{"formula": "MgSiO3 in non-crystalline form", "case": "reaction Si-O + H2 → Si-H + H-O of one molecule with one Si-O bond, scission of one typical 1.63 Å bond, first shell of attacked Si: 4 O, of departing O: 1 Si + 2 Mg, O-centered angles involving this bond 117° and 125°", "xc": "r²SCAN on r²SCAN+rVV10 geometries", "remark": "barely checked against measurements; a learned potential made the glass; other bonds change too; probably about 0.2 eV too low, to judge by coupled cluster on molecules; the search is unsure in glasses with a metal; the highest of 3 saddles; a higher saddle may lie on the way", "transition state energy ETS (referenced to the free gas and pristine glass) [eV]": 2.60}
{"formula": "o-hafnium dioxide", "sg": "Pca2_1", "case": "W replacing Hf, total spin moment of 0 μB in the -4 charge state and 1 μB in the -5 charge state", "xc": "HISS + one-dimensional multiphonon theory with HSE06 coupling", "remark": "one charge is never the lowest (negative U); an unsure charge correction; the repulsion is overstated; such values missed their lab check badly, and real capture can be far faster", "direct NMP electron capture cross section, 300 K, charge state -4 [cm²]": 9.2e-23}
{"formula": "amorphous In-Ga mixed oxide with a molar In-to-Ga ratio of 1:2", "case": "O atom (bonded to 2 In and 1 Ga; 2.99 Å from the defect) at an O vacancy with one H 4.3 Å away (charge +1; as H on metal; the missing O was bonded to 1 In and 2 Ga; the metals nearest to the vacant site are Ga at 1.9 Å, In at 2.0 Å, Ga at 2.3 Å, In at 2.9 Å and Ga at 3.5 Å)", "xc": "DFT (r2SCAN)", "remark": "not checked against measurements; a learned potential made the glass; without the cell's charged background, about 0.2 eV higher per unit of positive charge; with the core hole its sign may differ", "initial-state O 1s binding energy relative to the average for oxygen in the defect-free film [eV]": -0.42, "O 1s binding energy shift in the initial-state approximation, relative to the same atom without the defect [eV]": 0.12}
{"formula": "otherwise H-covered InN(0001)", "case": "reaction OH* + H* → H2O(g) (recombinative desorption) at two neighbouring top atoms (In-OH and In-H), H on three top atoms in four, 1.30 nm² cell", "xc": "HSE06-D3(BJ)//r²SCAN+rVV10", "remark": "r2SCAN+rVV10 missed its lab check on barriers; the surface rearranged as it relaxed", "E_act [eV]": 1.30, "maximum uphill energy along the full pathway through desorption, from any state to any later one [eV]": 1.37}
{"formula": "interstitial B at the coincidence interface of Pnma NiSi(010) with two sheets of graphene", "case": "solute density one per 1.13 nm², 4:21 coincidence cell, 12.6° rotation, graphene strained by 2.4% and 1%", "xc": "RPBE+D4", "remark": "not checked against measurements; an idealized interface, with no sites tried inside the graphene", "lowest segregation energy relative to an interstitial site in bulk NiSi (negative = favored) [eV]": -1.71}
{"formula": "the gas-phase protolysis NiCl2 + (CH3)3CNH2 → Ni((CH3)3CNH)Cl + HCl", "xc": "collision-limit rate theory on PBE0-D3(BJ)//ωB97X-D3(BJ)", "remark": "the same calculation in ωB97M-V missed its lab check on rates; no saddle was found, and the real rate may be far lower; the pair may be trapped as a complex", "upper bound on log10 k_HPL at 100 °C (k in cm³/molecule/s)": -17.5, "upper bound on log10 k_HPL at 200 °C (k in cm³/molecule/s)": -15.8, "upper bound on log10 k_HPL at 300 °C (k in cm³/molecule/s)": -14.7, "upper bound on log10 k_HPL at 400 °C (k in cm³/molecule/s)": -13.9}
{"formula": "6-layer AbACaCAbABcBCaCAbA WS2", "case": "stacking written from the bottom layer up, anion sites capitalized", "xc": "rev-vdW-DF2", "remark": "not checked against measurements", "interlayer gap d between layers 1 and 2 from the bottom, measured between facing atomic planes [Å]": 3.052, "interlayer gap d between layers 2 and 3 from the bottom, measured between facing atomic planes [Å]": 3.051, "interlayer gap d between layers 3 and 4 from the bottom, measured between facing atomic planes [Å]": 3.050, "interlayer gap d between layers 4 and 5 from the bottom, measured between facing atomic planes [Å]": 3.050, "interlayer gap d between layers 5 and 6 from the bottom, measured between facing atomic planes [Å]": 3.051}
{"formula": "hydroxylated α-cristobalite SiO2(101) (single silanols, 4.9 OH/nm²)", "case": "band of the Hf-Cl stretch of Cl bonded to Hf (mixed with the bend of OH bonded to C and Hf; one mode per cell) at the reacting site after the step O-HfCl3* + glycol → O-HfCl2(OCH2CH2OH)* + HCl (earlier: HfCl4 binds at O-H and loses Cl as HCl), 1.6 nm² surface cell", "xc": "r²SCAN+rVV10", "remark": "such values missed their lab check in r2SCAN+rVV10; the product may have lower forms; less sure, as it couples to atoms that were held", "harmonic vibrational frequency [1/cm]": 358}
{"formula": "amorphous In-Ga mixed oxide with a molar In-to-Ga ratio of 1:1", "case": "H atom (neighbours In at 1.82 Å (which has 5 O), In at 2.44 Å (5 O); nearest O at 2.49 and 2.55 Å) at an O vacancy holding one H (charge -1; as H on metal; the missing O was bonded to 3 In and 1 Ga; nearest metals In at 1.6 Å, Ga at 1.7 Å, In at 2.4 Å, In at 2.4 Å and Ga at 3.6 Å)", "xc": "HSE06 on r²SCAN geometries", "remark": "such values missed their lab check, which had only other elements; a learned potential made the glass; metals trap two of the electrons, and in HSE06 such forms are almost never as stable as charge +1", "²H QCC (C_Q) [MHz]": 0.046, "quadrupolar asymmetry parameter ηQ": 0.18}
{"formula": "amorphous Ga-Zn mixed oxide with a molar Ga-to-Zn ratio of 2:1", "case": "Zn atom (bonded to 4 O at 1.94 to 2.04 Å), defect-free, melt-quenched sample 4", "xc": "LAK on r²SCAN geometries", "remark": "such values missed their lab check; a learned potential made the glass", "⁶⁷Zn NQCC (C_Q) [MHz]": -17.2}
{"formula": "cubic yttrium(III) oxide", "sg": "Ia-3", "case": "missing O atom neighboring Ca replacing Y, charge -1, on the Y site with 6 O at 2.28 Å, atom: Y with 5 O at 2.22 to 2.37 Å, 2.3 Å from the defect", "xc": "r²SCAN ΔSCF", "remark": "such values missed their lab check, which had only other elements", "Y 3d binding energy shift with respect to the corresponding site in the pristine bulk [eV]": -0.96, "Y 3d core-level binding energy shift relative to the average over Y sites in the perfect crystal [eV]": -0.99, "initial-state component of the yttrium 3d XPS chemical shift, referenced to the same crystallographic site in the defect-free host [eV]": -0.37, "core-hole screening component of the yttrium 3d XPS chemical shift vs. the same crystallographic site in the defect-free crystal [eV]": -0.59}
{"formula": "a-InGaZnO4 obtained at a quenching rate of 3 K ps⁻¹", "case": "O atom (of those within 4 Å) whose 1s level changes most at an O vacancy holding one H (charge +1)", "xc": "HSE06 ΔSCF on r²SCAN geometries", "remark": "not checked against measurements; a learned potential made the glass; some sites include a lasting rearrangement of the glass", "1σ spread of the O 1s core-level binding-energy shift over 24 sites [eV]": 0.48}